{"compound": "tetragonal LuScCu4O8", "space_group": "I-4", "method": "HISS", "magnetic moment per atom [μB per atom]": 0.1}
{"compound": "monoclinic Ba2CuNiO4", "space_group": "C2/m", "system": "-3% (001) biaxial strain, out-of-plane dimension fixed", "method": "HSE06", "magnetic moment per atom [μB per atom]": 0.1}
{"compound": "orthorhombic HgMn3STe3", "space_group": "Amm2", "system": "at the lattice parameters of HgZn3STe3", "method": "r2SCAN", "magnetic moment per atom [μB per atom]": 1.9}
{"compound": "rhombohedral AuCrS2", "space_group": "R-3m", "system": "+2% (10-10) biaxial strain, out-of-plane dimension fixed", "method": "r2SCAN", "magnetic moment per atom [μB per atom]": 0.0}